DFT results

We ran r2SCAN on the Sn_{Mo} defect in Mo2GaC MAX phase (1 in 16) and found that its N(E) within ~0.4 eV of E_F is 0.572 states/eV per atom. We ran LDA on the Zn_{Ir} defect in rutile iridium oxide (1 in 8) and found that its N(E) within ~0.4 eV of E_F is 0.480 states/eV per atom. When Hf substituting for Zr (site 5 of 7) in Zr7TaC4N4 (Pm) (7.14% Hf) is calculated with optB88-vdW, the N(E) within ~0.4 eV of E_F is 0.313 states/eV per atom. When the Sr_{Ba} defect (4-fold site) in monoclinic Ba5As2 (C2/c) (10% Sr) is calculated with LDA, the N(E) within ~0.4 eV of E_F is 1.009 states/eV per atom. We ran HSE03 on a neutral Sr interstitial in SrCa3Zn (Cm) (30-atom cell) and found that its N(E) within ~0.4 eV of E_F is 0.933 states/eV per atom. We ran r2SCAN on the Zn_{Cu} defect in cubic LaCu3O4 (Pm-3n) (1 in 12) and found that its N(E) within ~0.4 eV of E_F is 0.379 states/eV per atom. We ran HSE06 on the V_{Ag}^{×} defect (site 3 of 3) in tetragonal Ba2Ag4Bi3Sb (P-4m2) (30-atom cell) and found that its N(E) within ~0.4 eV of E_F is 0.349 states/eV per atom. We ran PBEsol on tetragonal Zr6Ru2Li3Zn (I4mm) and found that its N(E) within ~0.4 eV of E_F is 0.897 states/eV per atom, its isotropic shear modulus μ (Hill approximation) is 37.67 GPa, its Young's modulus (Voigt–Reuss–Hill average) is 99.80 GPa, its ω_max(Γ) of the simulation cell is 420.3 cm⁻¹, its ΔH_mix relative to Zr3RuZn2 (P4/mmm) and Zr3RuLi2 (P4/mmm) is -17.00 meV per atom and its Poisson's ratio (Voigt–Reuss–Hill average) is 0.325. When tetragonal Ti4MoNi (P4/mmm) is calculated with r2SCAN, the N(E) within ~0.4 eV of E_F is 1.338 states/eV per atom. We ran r2SCAN-L on orthorhombic MgIrP (Pnma) and found that its N(E) within ~0.4 eV of E_F is 0.329 states/eV per atom. We ran PBEsol on trigonal Mg3Cu2Zn2P4 (P-3m1) and found that its N(E) within ~0.4 eV of E_F is 0.077 states/eV per atom. When the Mo_{Nb} defect (next to 2 Au and 12 Nb) in tetragonal Nb3Au2 (I4/mmm) (1 in 15) is calculated with PBEsol, the N(E) within ~0.4 eV of E_F is 0.626 states/eV per atom.